First-principles data

When Hf on C's site in 3C-SiC in F-43m (charge +2, Hf relaxed off the site, like an interstitial beside a vacancy, no free-carrier scattering, 1e20 defects/cm³) is calculated with r²SCAN + T-matrix and Boltzmann transport (remark: this method missed its lab check on dopants that give free carriers), the mean phonon-defect scattering rate at 2 THz (mass perturbation only) is 3.7 ns⁻¹, the mean phonon-defect scattering rate at 3 THz (mass perturbation only) is 44 ns⁻¹, the mean phonon-defect scattering rate at 4 THz (mass perturbation only) is 650 ns⁻¹, the mean phonon-defect scattering rate at 6 THz (mass perturbation only) is 150 ns⁻¹, the mean phonon-defect scattering rate at 8 THz (mass perturbation only) is 67 ns⁻¹ and the mean phonon-defect scattering rate at 12 THz (mass perturbation only) is 78 ns⁻¹.